Simulation summary

| formula | space group | case | theory | remark | result |
|---|---|---|---|---|---|
| elementary step Si$_{2}$Cl$_{6}$* → SiCl$_{2}$SiCl$_{3}$* + Cl* on the Ni/Si-terminated NiSi(111) surface precovered by 1.9 Me-amd nm⁻² | - | 1.54 nm² cell, Me-amd: N,N'-dimethylacetamidinate | r²SCAN+rVV10//rev-vdW-DF2 | the same calculation in rev-vdW-DF2 missed its lab check on clean surfaces' barriers; the search may have missed a lower arrangement of the layer | activation energy from the adsorbed reactant 0.73 eV; E$_{TS}$ relative to the gas-phase reactant 0.01 eV |
| sapphire (alumina) | - | Na$_\text{Al}$ center, spin magnetic moments of 2 and 3 μB in charge states +2 and +1, respectively, metastable in charge state +1 | DD-r²SCAN | the spin is unsure; a lower electronic state was found; such values missed their lab check | structural relaxation energy of the q = +2 state from the atomic positions of the q = +1 state 1.43 eV; S (q = +2, from the q = +1 geometry) 16; energy of the effective phonon mode at charge +2, 1D configuration coordinate for the +2/+1 transition 84 meV; structural relaxation energy of the q = +1 state from the atomic positions of the q = +2 state 5.25 eV; S (q = +1, from the q = +2 geometry) 96; energy of the effective phonon mode at charge +1, 1D configuration coordinate for the +2/+1 transition 53 meV |
| Si (silicon) | - | Ga$_\text{Si}$-Fe$_\text{i}$ associate, energetically preferred configuration in each charge state | DD-r²SCAN | - | donor level (+/0) above E$_{v}$ 0.18 eV; pressure coefficient of the (+1/0) charge transition level with respect to the valence band edge -11 meV/GPa; pressure coefficient of the depth of the (+1/0) charge transition level below the conduction band edge -6 meV/GPa |
| (100) germanium with a 2×1 dimer reconstruction and every dimer atom singly H-terminated | - | etch step (*Ge)2GeI2 → the surface without it + GeI2(g) (GeI2 leaving; once the site has reacted with 1 HI), computational cell spanning 1.28 nm² in the surface plane | HSE06-D3(BJ)//r²SCAN+rVV10 | r2SCAN+rVV10 missed its lab check on barriers; the saddle may be that of another motion | activation energy 1.90 eV; backward barrier from the surface-bound products 0.17 eV; maximum energy increase from any state to any later state along the reaction path, counting desorption 2.89 eV |
| gas-phase reaction Rh(Me-amd)(CO) + GeH$_{4}$ → RhH(Me-amd)(GeH$_{3}$)(CO) | - | Me-amd: N,N'-dimethylacetamidinate | PW6B95-D3(BJ)//ωB97X-D3(BJ) | the same calculation in ωB97M-V missed its lab check on transition metals' reaction enthalpies | enthalpy change of the reaction at 298 K -144.3 kJ/mol |
| amorphous form of Ga$_{2}$O$_{3}$ | - | Ga atom (with a share of the trapped electrons; neighbours O at 1.88, 1.92 and 2.06 Å; nearest metal Ga at 2.54 Å; 1.38 Å from the defect) at an O vacancy holding one H (charge -1; as H on metal; the missing O was bonded to 3 Ga; nearest metals Ga at 1.4 Å, Ga at 1.5 Å, Ga at 2.6 Å, Ga at 2.8 Å and Ga at 3.4 Å) | LAK ΔSCF on r²SCAN geometries | not checked against measurements; a learned potential made the glass; the structure isn't a minimum in HSE06; metals trap two of the electrons; without the cell's charged background, about 0.2 eV higher per unit of positive charge | gallium 2p core-level binding energy minus its mean value in the film without defects -0.39 eV |
| amorphous InZnO_x (In/Zn = 1/3) | - | O atom (bonded to 2 In and 1 Zn at 1.97 to 2.13 Å), quenched structure 6, no defects | LAK on r²SCAN geometries | such values missed their lab check; a learned potential made the glass | C_Q (e²qQ/h) of ¹⁷O 2.67 MHz |
| GeO$_{2}$(110) (rutile, P4_2/mnm, clean surface) | - | etch step *OH + *OH → *O + H2O(g) (H2O forming from OH and a neighbouring OH; once the site has reacted with 2 HCl), computational cell spanning 1.07 nm² in the surface plane | r²SCAN+rVV10 | sensitive to the slab's thickness | difference in outward supercell dipole between the transition state and the starting surface (TS minus surface) -0.12 e Å; E$_{HOMO}$ − E$_{vac}$ of the slab (after the step, any gaseous product desorbed) -8.38 eV; vacuum-aligned lowest unoccupied level of the product slab, free of gaseous products -6.26 eV; Δμ$_{⊥}$ per cell (outward positive, post-step minus pre-step surface, any gas product gone) -0.25 e Å |
| aqueous conversion of [Ga(C6H19N4)(OH)(H2O)2]³⁺ (octahedral, singlet, ligand bound by 3 amine N, protonated at amine N) to [Ga(C6H19N4)(OH)(H2O)]³⁺ (trigonal bipyramidal, singlet, ligand bound by 3 amine N, protonated at amine N) | - | balanced by liquid water; ligand, in any protonation state: triethylenetetramine | ωB97M-V/SMD//B3LYP-D4 with no outer waters | not checked against measurements | change in standard Gibbs free energy at 25 °C 13.2 kJ/mol |
| 4H-silicon carbide | No. 186 | v$_\text{C}$-H$_\text{i}$ associate, C_h site, net magnetic moment 0 μB at q = +3 and 1 μB at q = +2, not the lowest-energy form but a metastable one at q = +3 | HISS | one charge is never the lowest (negative U); one vibration describes it poorly; such values missed their lab check | S (q = +3, from the q = +2 geometry) 11; energy of the effective phonon mode at charge +3, 1D configuration coordinate for the +3/+2 transition 62 meV; S (q = +2, from the q = +3 geometry) 6.2; energy of the effective phonon mode at charge +2, 1D configuration coordinate for the +3/+2 transition 130 meV |
| TiAlN$_{2}$ | No. 141 | Br$_\text{i}$ center, ground-state site, Br source: HBr, by-product: H$_{2}$ | RPBE on rescaled r²SCAN geometries | not checked against measurements; the small cell strains the interstitial, raising its energy | solution energy without ZPE correction 10.00 eV; dissolution energy with r2SCAN zero-point correction 10.02 eV |
| amorphous InGaO_x (In/Ga = 3/1) | - | O atom (of a hydroxyl; neighbours In at 2.13 Å (which has 6 O), Ga at 2.20 Å (5 O), In at 2.25 Å (6 O); H at 0.974 Å; 0.97 Å from the defect) at interstitial H (charge +1; as a hydroxyl; nearest metals Ga at 2.2 Å, In at 2.6 Å, In at 2.6 Å, In at 2.7 Å and In at 2.7 Å), broadened by 1 eV, energy scale aligned to the experimental peak of ZnO | LAK with a full core hole on r²SCAN geometries | such values missed their lab check; a learned potential made the glass | O K-edge XANES onset energy at σ = 0.25 Mb 533.42 eV; O K-edge XAS intensity-weighted average energy (IWAE, 528–548 eV) 539.80 eV; O K-edge XAS peak position (1st of 4 peaks) 535.3 eV; position of the 2nd of 4 oxygen K-edge absorption peaks 537.5 eV; energy of the 3rd of 4 absorption maxima at the oxygen K edge 540.1 eV; position of the 4th of 4 absorption peaks at the O K edge 542.2 eV |